First-principles data

When PdCuPO (No. 129) is calculated with RPA@r²SCAN, the formation energy from the elements is -0.24 eV atom⁻¹.

We ran DFT (PBEsol) on CoRh (Amm2) (remark: doubtful) and found that its magnetization M is 1.03 Bohr magnetons per atom.

We ran r²SCAN-L on AgCuBi (No. 216) and found that its density of states within about 0.4 eV of the Fermi energy is 0.379 states/eV per atom.

When CaLaPdZn (F-43m) (on the lattice of CaLaPdAu) is calculated with DFT (LDA), the density of states within about 0.2 eV of the Fermi energy is 0.667 states/eV per atom and the avg. Fermi velocity vF is 4.704 10⁵ m/s.

We ran DFT (r2SCAN) on Li₄CuNCl₂ (No. 71) and found that its calculated Eg is 1.47 eV.

When SrN₃Cl (No. 11) is calculated with r²SCAN+D3(BJ), the calculated Eg is 4.71 eV.

We ran DFT (PBEsol) on Ti₂Rh₂AsP (No. 115) and found that its softest optical mode frequency at q = 0 (negative if unstable) is 146.4 cm⁻¹.

We ran DFT (PBEsol) on InAsO₄ (indium orthoarsenate) (No. 82) and found that its formation energy from the elements is -1.35 eV atom⁻¹. In the lab, InAsO4 (phase not stated) shows a formation enthalpy of -233.8 kcal/mol (298 K).

When Rh₃Si₂ (No. 12) is calculated with DFT (r2SCAN), the calculated Eg is 0.00 eV.

When CaMnF6 (R-3) is calculated with DFT (r2SCAN) (remark: doubtful: it relaxed to a cell whose proportions differ from the given one's by over 8%), the maximum local spin moment is 2.568 Bohr magnetons.

We ran hybrid DFT (HSE06) on LuTaN2O (Ima2) (on the lattice of LaTaN2O) and found that its calculated Eg is 2.44 eV.

We ran DFT (PBEsol) on Cs2SF4Cl2 (I4/m) and found that its atomic volume is 27.4 A^3/atom.

We ran DFT (r2SCAN) on MnGeF₆ (No. 2) and found that its G_VRH is 25.97 GPa, its VRH Young's modulus is 57.27 GPa, its highest phonon frequency at q = 0 for the cell used in the calculation is 638.7 cm⁻¹, its maximum local spin moment is 4.449 Bohr magnetons, its Poisson's ratio (Voigt–Reuss–Hill average) is 0.103 and its longitudinal sound velocity vl (polycrystalline) is 3.859 km s⁻¹.

We ran DFT (PBEsol) on CuAgBi₂O₄ (No. 12) (remark: doubtful) and found that its static dielectric constant ε0 is 26.0.

When AsF₄ (No. 1) is calculated with G0W0+BSE, the exciton binding energy (lowest direct state) is 3.620 eV, the excitation energy of the lowest-lying bright excitonic state is 6.101 eV and the real part of the complex refractive index at 589 nm with excitonic effects is 1.508.

We ran r²SCAN+D3(BJ) on Hf₂ZrSnSe₈ (No. 156) and found that its formation energy from the elements is -1.28 eV atom⁻¹.

We ran PET-OMat-S (machine-learned potential) on TaMn₄Ru (No. 216) and found that its softest optical mode frequency at q = 0 (negative if unstable) is 108.0 cm⁻¹.

We ran DFT (r2SCAN) on YLuV₂Se₈ (No. 82) (under biaxial strain of +1.5% in the (001) plane) and found that its calculated Eg is 0.33 eV.

When TaAu3 (P-6m2) is calculated with DFT (r2SCAN), the density of states within about 0.2 eV of the Fermi energy is 0.420 states/eV per atom, the avg. Fermi velocity vF is 6.344 10⁵ m/s, the polarization-averaged intraband plasma energy is 5.688 eV, the intraband plasma frequency ωp (E ∥ ab) is 6.134 eV, the bare c-axis plasma frequency ωp,c is 4.669 eV and the ρ × λ (directional average) is 11.43 10⁻¹⁶ Ω m².

When NbV2In (P4/mmm) is calculated with HISS, the density of states within about 0.4 eV of the Fermi energy is 0.563 states/eV per atom, the highest phonon frequency at q = 0 for the cell used in the calculation is 300.7 cm⁻¹ and the Nb₃In–V₃In mixing energy (P4/mmm endmembers as reference) is 101.1 meV/atom.

When ordered Ta₀.₅Nb₁.₅Se (No. 99) (under biaxial strain of +1.5% in the (001) plane) is calculated with rVV10, the calculated Eg is 0.00 eV.

We ran hybrid DFT (HSE06) on MgHg₃Se₂Te₂ (No. 35) and found that its calculated direct gap Eg,dir is 0.642 eV and its harmonic mean of the directional hole effective masses is 0.160 mₑ.

When β-gallia (under biaxial strain of +1% in the (001) plane) is calculated with DFT (r2SCAN), the a-axis length is 12.38 Å, the length of lattice vector b is 3.069 Å, the c-axis lattice parameter is 5.777 Å, the crystal density is 5.845 g/cm3, the average nearest-neighbor distance ⟨dNN⟩ is 1.867 Å and the shortest O–neighbor distance in the first coordination shell is 1.835 Å. When Ga2O3 (C2/m) is measured, a = 4.982, c = 13.433 Å (298 K, on the paper's own axes). When unstrained Ga2O3 (beta, C2/m) is measured, the density is 5.88 g/cm³.

We ran DFT (r2SCAN) on Sr₂Ag (No. 139) (lattice fixed to that of Ba₂Ag) and found that its average nearest-neighbor distance ⟨dNN⟩ is 3.508 Å and its avg. NN distance at the Sr site (9 neighbors) is 3.829 Å.